Formula	Space group	Case	Method	Remark	Result
Hf2NiRh	P4/mmm, no. 123	-	LDA	doubtful	average vF 4.207 10⁵ m/s
CdTa2Mo	P4/mmm, no. 123	same cell size and shape as CdZr2Mo	LAK	doubtful	average vF 2.505 10⁵ m/s
TaMo	Fd-3m, no. 227	-	OFR2	doubtful	average vF 6.736 10⁵ m/s
Ga	R-3m	-	LDA	doubtful	average vF 12.44 10⁵ m/s
vanadium ditelluride (VTe2)	R3m, no. 160	under 1 GPa pressure	LDA	-	average vF 2.121 10⁵ m/s
ThPb	Pm-3m, no. 221	-	PBEsol+SOC	doubtful	average vF 2.599 10⁵ m/s
AuInSn	R3m, no. 160	-	MS-PBEl	doubtful	average vF 10.77 10⁵ m/s
Si2CGe	C2/m, no. 12	-	LDA (VWN)	-	average vF 7.176 10⁵ m/s
MoPt3	Pm-3m, no. 221	+1.5% equibiaxial strain in (001)	AM05	doubtful	average vF 2.891 10⁵ m/s
palladium(II) sulfide (PdS)	P6_3/mmc, no. 194	ε_biax = +2% in the (0001) plane, all other strains zero	r2SCAN	doubtful	average vF 3.463 10⁵ m/s
Ni2AuZn	I4/mmm, no. 139	-1.5% equibiaxial strain in (001)	TPSS	-	average vF 3.104 10⁵ m/s
Au2SnSb	P-6m2	-	r2SCAN	doubtful	average vF 8.457 10⁵ m/s
MgInSnPb	P4mm, no. 99	-	TM	doubtful	average vF 10.48 10⁵ m/s
scandium polonide (ScPo)	P6_3/mmc, no. 194	-	N12	doubtful	average vF 2.826 10⁵ m/s
bismuth monotelluride (BiTe)	Fm-3m, no. 225	-	r2SCAN	-	average vF 11.98 10⁵ m/s
Pd3Al	Cmmm	on the lattice of Ni3Al	HSE06	doubtful	average vF 6.568 10⁵ m/s
ZnIn2	Fm-3m, no. 225	-	HSE06	doubtful	average vF 14.96 10⁵ m/s
CuBiSb	I4mm, no. 107	same cell size and shape as CuInSb	r2SCAN+SOC	doubtful	average vF 8.523 10⁵ m/s
alpha-Ta2C	P-3m1	+3% biaxial strain in the (11-20) plane, other dimensions held	PBEsol	doubtful	average vF 3.734 10⁵ m/s
PuGe3	Pm-3m, no. 221	-	r2SCAN	not the ground state	average vF 3.694 10⁵ m/s; degree of spin polarisation around EF 39.28 %; largest local magnetic moment (spin contribution) 4.804 μB
InBi	P-6m2	-	WC	-	average vF 9.393 10⁵ m/s
SeTe	C2/m, no. 12	-	r2SCAN+D4	doubtful	average vF 6.981 10⁵ m/s
AgCu	P4/mmm, no. 123	uniaxial [100] strain of -2%	LAK	doubtful	average vF 12.43 10⁵ m/s
BaSn	Cmcm, no. 63	-	mBEEF	-	average vF 3.515 10⁵ m/s; energy relative to the P63/mmc phase -216.4 meV atom⁻¹
CdGa3	Cmmm, no. 65	-	WC+SOC	doubtful	average vF 11.55 10⁵ m/s
triniobium aluminide (Nb3Al)	P4/mmm, no. 123	-	LDA	doubtful	average vF 3.449 10⁵ m/s
titanium diselenide (TiSe2)	R-3m, no. 166	+2.4% equibiaxial strain in (0001)	LDA	-	average vF 3.269 10⁵ m/s
L12 TiPt3	-	uniaxial [001] strain of +0.5%	optB88-vdW	-	average vF 2.192 10⁵ m/s; strain energy per atom 0.219 meV atom⁻¹; stress along the uniaxial loading direction (positive for tension) 1.036 GPa
ZrIr2Co	P4/mmm, no. 123	-1.2% equibiaxial strain in (100)	PBEsol	-	average vF 4.003 10⁵ m/s; strain energy per atom 5.817 meV atom⁻¹; half-trace of the in-plane stress tensor (compression negative) -5.213 GPa
CaZn	Cmcm, no. 63	under +1.2% shear between [100] and [010]	BEEF-vdW	doubtful	average vF 4.444 10⁵ m/s
mercuric telluride (HgTe)	P6_3/mmc, no. 194	under 4 GPa pressure	WC	-	average vF 2.965 10⁵ m/s
AuSnSb	F-43m	-	sX-LDA	-	average vF 6.038 10⁵ m/s